DFT results

We ran r²SCAN with semicore states on the 24 Zn atoms in low-density non-crystalline InGaZnO4 (mass density 5.24 g/cm³) (defect-free, quenched sample 6) (remark: such values missed their lab check; a learned potential made the glass) and found that its mean absolute C_Q(⁶⁷Zn) (all sites) is 28.7 MHz, its average magnitude of C_Q(⁶⁷Zn) for the 3 Zn atoms bonded to 3 O is 51.9 MHz, its average magnitude of C_Q(⁶⁷Zn) for the 18 Zn atoms bonded to 4 O is 26.3 MHz and its average magnitude of C_Q(⁶⁷Zn) for the 3 Zn atoms bonded to 5 O is 19.7 MHz.